Simulation summary

formula & case & method & remark & hydrogen-to-deuterium isotope effect on the forward reaction rate at 125 °C & hydrogen-to-deuterium isotope effect on the forward reaction rate at 400 °C \\
\hline
V_O near the a-SiO$_2$/a-InGaZnO$_4$ interface & 2.2 Å into the amorphous InGaZnO4 from interface 1, total charge +1, reaction: H in the O vacancy → the vacancy + H on a nearby anion & r²SCAN + harmonic transition-state theory & one path at one site in one model; may include a change elsewhere in the stack; only H's modes are counted; no tunnelling; not checked against measurements & 1.9 & 1.6 \\